DFT results

formula, symmetry, method, calculated difference between the lowest direct and fundamental band gaps (E_dir − Eg) in DD-RSH-CAM [eV]
GaAlO3, "R3c, No. 161", DD-RSH-CAM with spin-orbit coupling, 0.07